DFT results

Formula, Symmetry, Case, Functional, Theoretical minimum direct band gap [eV], observed
Al₂InNAs₂, Cm, "(010) face, 5.6 Å slab", DFT (PBEsol), 0.772, -
Ga3Al2NP4, -, "(010) film, about 8 Å thick (on the ordered crystal's own axes), with Sb for the outermost P", HSEsol, 1.644, -
PdTl₂F₆ (palladium thallium fluoride), Fm3̄m, -, optPBE-vdW, 2.012, -
AgAlS₂ (silver thioaluminate), Pna2₁, -, GW (G0W0@PBE), 3.163, "AgAlS2 (chalcopyrite, I-42d): band gap = 3.13 eV"